| formula | symmetry | method | modulus of rigidity (Hill average) [GPa] | Young's modulus (Voigt–Reuss–Hill average) [GPa] | ν (Hill average) | aggregate compressional wave velocity V$_P$ [km s⁻¹] | shear sound speed (polycrystalline) [km s⁻¹] | elastic Debye temperature θ$_D$ [K] |
|---|---|---|---|---|---|---|---|---|
| Ag2GeS2Te | Imm2 | DFT (PBEsol) | 15.91 | 43.76 | 0.375 | 3.824 | 1.708 | 197.9 |